First-principles data

compound, space group, case, functional, remark, result
CH3CH2CH2CH adsorbate on Mo(110), -, -, RPBE//rev-vdW-DF2, the same calculation in rev-vdW-DF2 missed its lab check, formation energy relative to CH4(g) and H2(g) 3.20 eV
"As dangling bond (backed by one As, one Ga and one In) with added H near the interface of Al2O3 on As-terminated In0.5Ga0.5As(001)", -, "depth 1.3 Å in In0.5Ga0.5As from interface 2, between its lower As-terminated (001) face and Al2O3", r²SCAN, one site in one model; a lower structure may be missing; not checked against measurements, passivation energy ΔE_pass w.r.t. molecular H2 at EF − E_VBM = Eg/2 in In0.5Ga0.5As (< 0 if exothermic) -0.19 eV
2H-MoSe2, P63/mmc, La atom occupying a Mo lattice site, r2SCAN+rVV10 with HSE06 band edges, this method missed its lab check, upper limit of the stable charge-state range 0.00 e
wz-Al0.83Sc0.17N with a cation-site La concentration of 4.17%, -, "zero external stress, single Al38Sc8La2N48 SQS cell, concerted ferroelectric switching via layered hexagonal geometry", LDA, the same calculation in r2SCAN+rVV10 missed its lab check; real films switch at far lower fields, "intrinsic coercive field from the maximum slope of the switching path, forward 19.8 MV/cm; backward-switching intrinsic Ec, from the steepest gradient of the energy–polarization path 19.9 MV/cm"
interstitial C near the interface of SiO2 on the polar faces of 4H-SiC, -, "0.7 Å into the 4H-SiC from interface 2, the C face, (000-1), of 4H-SiC against SiO2, bonded to 1 C + 3 Si at charge +2, bonded to 1 C + 1 H + 2 Si at charge -2", HISS, one site in one model; the defect moves or rebonds away from this site; its depth differs with its charge; the same calculation in HSE06 missed its lab check, thermodynamic charge-state transition energy (0/-1) measured from the valence band top of 4H-SiC 2.80 eV
the gas-phase dissociative electron attachment e⁻ + AlMe2(OAc) → AlMe2 + OAc⁻, -, -, B2GP-PLYP-D3(BJ)//ωB97X-D3(BJ), not checked against measurements, reaction threshold energy from thermochemistry at 0 K 2.80 eV
"tetragonal (P42/nmc) phase of Hf0.5Zr0.5O2 doped with Ca on 3.12% of cation sites, with 1.56% of the O sites vacant for charge compensation", -, "-3% biaxial strain relative to the polar phase's (111) plane, lowest-energy orientation for this phase, one Zr16Hf15CaO63 SQS cell", r2SCAN+rVV10, "not checked against measurements; the tetragonal cell is distorted, and is tetragonal only on average", direction-averaged optical permittivity 4.71
ordered InAs0.25P0.75, P-43m, "interstitial Al, alloy with ordered site occupancies", HSE06, a lower state may be missing; this method missed its lab check on levels, 0–0 transition energy for hole capture starting from charge state +2 0.70 eV
reaction Al(dmap)I* → Al(dmap)* + I* on Al-terminated θ-CuAl2(001), -, dmap: 1-dimethylamino-2-propoxide, r2SCAN+rVV10//rev-vdW-DF2, the same calculation in rev-vdW-DF2 missed its lab check, energy barrier for the surface reaction from the adsorbed initial state 0.38 eV
gaseous IrO(OH)⁻, -, "doublet, anion of: hydroxooxoiridium", ωB97M-V//ωB97X-D3(BJ), -, ΔE_elec (quartet − doublet) 0.51 eV
gas-phase dissociation AlCl2(OSiMe3)⁻ → AlCl2 + OSiMe3⁻, -, -, ωB97M-V//ωB97X-D3(BJ), not checked against measurements, D(0 K) 3.77 eV
C-type Y2O3, -, "F atom occupying an O lattice site complexed with interstitial H, most favourable atomic arrangement for each defect charge", r²SCAN, the supercell may bias an open shell's anisotropy; not checked against measurements, "P_min (q = -1, EF at VBM), lowest principal value of the elastic dipole tensor Pij (P > 0 for expansion) 3.5 eV; intermediate principal value of the elastic dipole tensor (positive = expansive) for charge state -1, Fermi level at the VBM 6.3 eV; largest elastic dipole eigenvalue at charge -1, Fermi energy at the valence-band maximum (positive if the lattice expands) 7.2 eV"